Calculated properties

Task: estimate the DFT (r2SCAN) result for WAl [No. 227].
Answer: modulus of elasticity in shear 58 GPa and Young's modulus E 160 GPa

Q: What does the study of adsorption in HSE06 (starting from r2SCAN's structures) give for a (100)-oriented surface of HfZr9In2 [No. 38]?
A: The energy of hydrogen adsorption with the Heyd–Scuseria–Ernzerhof (HSE06) functional is -1.40 eV, the adsorption energy E_ads of OH calculated with the HSE06 hybrid functional is -2.569 eV and the HSE06 adsorption energy difference E_ads(H) − E_ads(OH) is 1.17 eV.

Task: estimate the DFT (r2SCAN) result for a (10-10)-oriented surface of 211 MAX phase Nb2AlC.
Answer: ΔE_O* (r2SCAN) -2.427 eV

Q: What does DFT (r2SCAN) give for K3BiTe3 [No. 198]?
A: The net magnetic moment μ is 0.00 μ_B/atom.